DFT results

DFT (r2SCAN) gives a (001)-oriented Ba2Zr2O5 surface (P4/mmm) an E_ad (intact CH4, r2SCAN) of -0.11 eV. DFT (r2SCAN) gives a (10-10)-oriented Re2B3 surface (P6_3/mmc) an E_ad (intact CH4, r2SCAN) of -0.20 eV. DFT (r2SCAN) gives the (10-10) surface of Hf5Sn3 (P63/mcm) an E_ad (intact CH4, r2SCAN) of -0.12 eV.